- Ti₂AlN (P6₃/mmc, no. 194), boron diffusing interstitially, at the highest saddle for diffusion within the (001) plane, B next to 3 Al and 2 Ti: DFT-r2SCAN shortest boron-aluminum distance 2.05 Å, shortest boron-titanium distance 2.19 Å, separation of the boron atom from the closest ideal B-neighboring aluminum lattice site 1.54 Å, jump length of B 1.70 Å